{"compound": "GeTiO4", "space_group": "#113", "system": "under biaxial strain of +1.6% in the (001) plane, other dimensions fixed", "method": "PET-OMAD-S (machine-learned potential)", "E(ε) − E(0) [meV/atom]": 6.741, "mean biaxial stress (tension positive) [GPa]": 6.519}
{"compound": "Al3AsSb2", "space_group": "P3m1", "system": "+1.5% biaxial strain in the (11-20) plane", "method": "GGA-PBEsol", "remark": "doubtful: it includes the strain energy of another functional's geometry", "E(ε) − E(0) [meV/atom]": 11.39}
{"compound": "SnZrMg4O8", "space_group": "#10", "system": "under biaxial strain of +4.5% in the (001) plane, other dimensions fixed", "method": "rigid-ion Morse (force field)", "E(ε) − E(0) [meV/atom]": 32.90, "mean biaxial stress (tension positive) [GPa]": 8.306}
{"compound": "ordered ScTa0.5Nb0.5O4", "space_group": "#3", "system": "+2.4% strain applied along the [100] axis", "method": "GGA-PBEsol", "E(ε) − E(0) [meV/atom]": 3.185, "axial stress under uniaxial loading (tensile positive) [GPa]": 3.900}
{"compound": "cubic Laves phase Al2Sc", "system": "(001) plane strained biaxially by +3%", "method": "PET-OMat-S (machine-learned potential)", "E(ε) − E(0) [meV/atom]": 19.51, "mean biaxial stress (tension positive) [GPa]": 5.381}
{"compound": "TiZrHfN3", "space_group": "#107", "system": "(100) plane strained biaxially by +2.25%", "method": "SevenNet-l3i5 (machine-learned potential)", "E(ε) − E(0) [meV/atom]": 14.35, "mean biaxial stress (tension positive) [GPa]": 8.860}
{"compound": "FeNi", "space_group": "#69", "system": "-2% strain applied along the [100] axis", "method": "EAM (force field)", "E(ε) − E(0) [meV/atom]": 2.449, "axial stress under uniaxial loading (tensile positive) [GPa]": -3.595}
{"compound": "PbSi4Ge5", "space_group": "#119", "system": "under biaxial strain of +2% in the (001) plane, other dimensions fixed", "method": "PET-OMAD-S (machine-learned potential)", "E(ε) − E(0) [meV/atom]": 8.303, "mean biaxial stress (tension positive) [GPa]": 2.749}
{"compound": "ordered CdSe0.75S0.25", "space_group": "#221", "system": "under biaxial strain of +2% in the (001) plane, other dimensions fixed", "method": "DFT-LDA", "E(ε) − E(0) [meV/atom]": 9.255, "mean biaxial stress (tension positive) [GPa]": 3.256}
{"compound": "Mo3W2Al", "space_group": "#6", "system": "(100) plane strained biaxially by -1%", "method": "PET-MAD-S 1.6 (machine-learned potential)", "E(ε) − E(0) [meV/atom]": 3.980, "mean biaxial stress (tension positive) [GPa]": -4.040}
{"compound": "AlGaO3", "space_group": "#161", "system": "+1.6% strain applied along the [0001] axis", "method": "MACE-MPA-0 (machine-learned potential)", "E(ε) − E(0) [meV/atom]": 2.308, "axial stress under uniaxial loading (tensile positive) [GPa]": 4.979}
{"compound": "ordered Cd0.5Zn0.5O", "space_group": "#156", "system": "under biaxial strain of -1.5% in the (0001) plane, other dimensions fixed", "method": "GGA-PBEsol", "E(ε) − E(0) [meV/atom]": 5.123, "mean biaxial stress (tension positive) [GPa]": -3.747}